a learned potential (on structures that it relaxed and DFT didn't) gives Mg4CuAg3Sb4 (No. 119) (ion: Ag, by: vacancy, directions: 1) an activation energy for silver migration by the vacancy mechanism along the most favourable path, from a machine-learned interatomic potential of 0.79 eV.